{"formula": "Mg4HfZrFe2Rh8", "sg": "I4/mmm", "xc": "DFT (r2SCAN)", "remark": "doubtful: the average over energy may be far from the value at the Fermi level itself, and can even change the other way", "N(E) within ~0.4 eV of EF [states/eV per atom]": 0.257, "degree of spin polarisation around EF [%]": 2.83}
{"formula": "Sn3Si5C6Ge2", "sg": "No. 156", "xc": "DFT (PBEsol)", "N(E) within ~0.4 eV of EF [states/eV per atom]": 0.146}
{"formula": "In2B4N3As3", "sg": "No. 38", "xc": "rVV10", "N(E) within ~0.4 eV of EF [states/eV per atom]": 0.139}
{"formula": "TiSn3S4Te4", "sg": "C2", "case": "-0.75% biaxial strain in the (100) plane", "xc": "DFT (PBEsol)", "N(E) within ~0.4 eV of EF [states/eV per atom]": 0.408, "E_strained − E_unstrained [meV per atom]": 0.454, "mean in-plane stress σ∥ (positive = tensile) [GPa]": -0.292}
{"formula": "Ru4Fe5Si3", "sg": "No. 44", "case": "lattice fixed to that of Fe5Co4Si3", "xc": "optPBE-vdW", "N(E) within ~0.4 eV of EF [states/eV per atom]": 0.773, "degree of spin polarisation around EF [%]": 16.80, "maximum atom-resolved spin moment [μB]": 2.502}
{"formula": "Sc6AsP4Bi", "sg": "No. 12", "xc": "DFT (r2SCAN)", "N(E) within ~0.4 eV of EF [states/eV per atom]": 0.144}
{"formula": "Sn2Mo", "sg": "No. 70", "xc": "SG4", "N(E) within ~0.4 eV of EF [states/eV per atom]": 0.512}
{"formula": "Ga3Cu3Se4Te2", "sg": "No. 8", "xc": "rVV10", "N(E) within ~0.4 eV of EF [states/eV per atom]": 0.503}
{"formula": "Ir8Ni3", "sg": "C2/m", "case": "at 7.5 GPa", "xc": "DFT (LDA)", "N(E) within ~0.4 eV of EF [states/eV per atom]": 1.164}
{"formula": "Al6NiRhCo4", "sg": "No. 44", "xc": "DFT (r2SCAN)", "N(E) within ~0.4 eV of EF [states/eV per atom]": 0.347, "degree of spin polarisation around EF [%]": 38.40, "maximum atom-resolved spin moment [μB]": 0.700}
{"formula": "Ni3TiGe2", "sg": "No. 194", "xc": "DFT (r2SCAN)", "N(E) within ~0.4 eV of EF [states/eV per atom]": 0.682}
{"formula": "GaNi9Ge2", "sg": "No. 123", "xc": "N12", "N(E) within ~0.4 eV of EF [states/eV per atom]": 0.951, "degree of spin polarisation around EF [%]": -3.64, "maximum atom-resolved spin moment [μB]": 0.053}
{"formula": "V2NiS4", "sg": "No. 12", "case": "lattice fixed to that of NiAl2S4", "xc": "DFT (PBEsol)", "N(E) within ~0.4 eV of EF [states/eV per atom]": 0.842, "Hill shear modulus [GPa]": 40.09, "isotropic Young's modulus in the Voigt–Reuss–Hill (VRH) scheme [GPa]": 98.25, "maximum atom-resolved spin moment [μB]": 0.206, "polycrystalline Poisson's ratio ν (Hill average)": 0.225, "polycrystalline longitudinal sound velocity [km/s]": 5.128}
{"formula": "Cu3Mn2Hf", "sg": "No. 123", "case": "lattice fixed to that of HfMn2Zn3", "xc": "DFT (r2SCAN)", "N(E) within ~0.4 eV of EF [states/eV per atom]": 0.680, "degree of spin polarisation around EF [%]": 7.77, "maximum atom-resolved spin moment [μB]": 4.212}
{"formula": "Zn3Hg2SnTe6", "sg": "No. 5", "xc": "TM", "N(E) within ~0.4 eV of EF [states/eV per atom]": 0.290}
{"formula": "Cr2Ge4SeTe5", "sg": "C2/m", "xc": "DFT (PBEsol)", "N(E) within ~0.4 eV of EF [states/eV per atom]": 0.321, "degree of spin polarisation around EF [%]": 82.92, "maximum atom-resolved spin moment [μB]": 3.364}
{"formula": "NaTe", "sg": "No. 194", "case": "under 0.5 GPa pressure", "xc": "OFR2", "N(E) within ~0.4 eV of EF [states/eV per atom]": 0.417}
{"formula": "Bi3Sn4In4Sb", "sg": "No. 215", "case": "under 1 GPa pressure", "xc": "MS-B86bl", "remark": "doubtful", "N(E) within ~0.4 eV of EF [states/eV per atom]": 0.322}
{"formula": "Sn3TiS7Te", "sg": "No. 156", "xc": "rev-vdW-DF2", "N(E) within ~0.4 eV of EF [states/eV per atom]": 0.358}
{"formula": "Mg4Pd2GaAl", "sg": "P-6", "xc": "hybrid DFT (HSE06)", "remark": "doubtful: the k-mesh, or the interpolation on it, may be too coarse", "N(E) within ~0.4 eV of EF [states/eV per atom]": 0.276}
{"formula": "Pd2AsTe3", "sg": "P-3m1", "xc": "rVV10", "N(E) within ~0.4 eV of EF [states/eV per atom]": 0.420}
{"formula": "IrZrAs", "sg": "No. 215", "xc": "mTASK", "N(E) within ~0.4 eV of EF [states/eV per atom]": 0.487}
{"formula": "TcUC2", "sg": "No. 62", "case": "+4.5% [001]/[100] shear strain", "xc": "hybrid DFT (HSE06)", "N(E) within ~0.4 eV of EF [states/eV per atom]": 0.620, "E_strained − E_unstrained [meV per atom]": 6.923, "shear stress [GPa]": 4.900}
{"formula": "Zr3PtNiAgAl3", "sg": "P-6", "xc": "HISS", "N(E) within ~0.4 eV of EF [states/eV per atom]": 0.408}
{"formula": "CdZnRu4Y6", "sg": "No. 123", "case": "under 1 GPa pressure", "xc": "DFT (PBEsol)", "N(E) within ~0.4 eV of EF [states/eV per atom]": 0.620}
{"formula": "V12As3P", "sg": "No. 202", "xc": "BLYP", "remark": "doubtful: the average over energy may be far from the value at the Fermi level itself, and can even change the other way", "N(E) within ~0.4 eV of EF [states/eV per atom]": 0.834}
{"formula": "PdNi3Nb8", "sg": "No. 12", "xc": "HISS+SOC", "N(E) within ~0.4 eV of EF [states/eV per atom]": 0.599}
{"formula": "Hg6Se5Te", "sg": "P-3m1", "xc": "hybrid DFT (HSE06)", "remark": "doubtful", "N(E) within ~0.4 eV of EF [states/eV per atom]": 0.309}
{"formula": "Zn2CuPdSr4", "sg": "No. 174", "xc": "vdW-DF3-opt2", "remark": "doubtful", "N(E) within ~0.4 eV of EF [states/eV per atom]": 0.711}
{"formula": "PbPd8Mg6As", "sg": "No. 10", "xc": "MS-B86bl", "N(E) within ~0.4 eV of EF [states/eV per atom]": 0.383}
{"formula": "AlIn6PSb6", "sg": "No. 44", "case": "lattice fixed to that of Ga6AlPSb6", "xc": "DFT (PBEsol)", "N(E) within ~0.4 eV of EF [states/eV per atom]": 0.047}
{"formula": "orthorhombic Mo2C", "case": "under biaxial strain of +0.5% in the (100) plane", "xc": "DFT (r2SCAN)", "N(E) within ~0.4 eV of EF [states/eV per atom]": 0.541, "E_strained − E_unstrained [meV per atom]": 0.795, "mean in-plane stress σ∥ (positive = tensile) [GPa]": 2.266}